{"formula": "BiIr2O7", "sg": "C2/c", "xc": "r²SCAN+rVV10", "heat of formation [eV atom⁻¹]": -0.9}